r2SCANh run on RbHf6(CN2)2F21 (space group Fmm2) finished: static dielectric constant = 7.5
HSE06+D3 run on AuSiAs (space group R3m) finished: static dielectric constant = 11.3
r2SCAN+U, with HSE06's ε∞ run on PuWO6 (space group R-3) finished: static dielectric constant = 59.0
r2SCANh run on BiTiTaO6 (space group Pna2_1) finished: static dielectric constant = 102.1
r²SCAN run on MnSi3P5 (space group P1) finished: static dielectric constant = 23.6
r²SCAN run on LiBiS2 (space group Fd-3m) finished: static dielectric constant = 132.8
r2SCANh run on In2TiO5 (space group Pnma) finished: static dielectric constant = 21.9
r2SCANh run on GaSi4As (space group P2_12_12_1) finished: static dielectric constant = 11.3